SiO2(101) surface (α-cristobalite) bearing 4.9 OH/nm² as single silanols, reaction Hf-O-H* + Sn(NMe2)4 → Hf-O-Sn(NMe2)3* + HNMe2 (next cycle's ligand exchange; following O-H* + HfCl4 → O-HfCl3* + HCl and then O-HfCl3* + H2O → O-HfCl2(OH)* + HCl and then O-HfCl2(OH)* + H2O → O-HfCl(OH)2* + HCl and then O-HfCl(OH)2* + H2O → O-Hf(OH)3* + HCl; the grafted Hf is bonded to one O and one OH of the surface), 1.63 nm² simulation cell by RPBE//r2SCAN+rVV10 (remark: not checked against measurements) => ΔE_ads before reaction (negative if bound) 0.07 eV, reaction energy after desorption of the gaseous product, relative to the separated reactants 0.01 eV, reaction energy for the lowest-energy site found, between separated reactants and separated products -0.52 eV, ΔE_rxn from the separated reactants to the adsorbed products, prior to desorption -0.25 eV, desorption energy of the volatile product 0.26 eV
bare Si(001)-(2×1) surface with rebonded SB steps, reaction BH3(g) → BH2* + H* (dissociative adsorption) at two neighbouring rebonded atoms at a step's foot (bare Si and bare Si), 4.73 nm² simulation cell by HSE06-D3(BJ)//r2SCAN+rVV10 (remark: not checked against measurements; other bonds change too; the steps were kept buckled, though a level form with spins is lower in some methods) => ΔE_ads before reaction (negative if bound) -1.57 eV
Cl-covered Si(001)-2×1, reaction Ge2H6(g) + Cl* → GeH3* + GeH3Cl(g) (exchange with a surface group; the two bonds swap partners) at a surface Ge atom next to Si, 2.36 nm² cell by HSE06-D3(BJ)//r2SCAN+rVV10 (remark: not checked against measurements) => ΔE_ads before reaction (negative if bound) -0.31 eV, reaction energy after desorption of the gaseous product, relative to the separated reactants -0.37 eV, ΔE_rxn from the separated reactants to the adsorbed products, prior to desorption -0.35 eV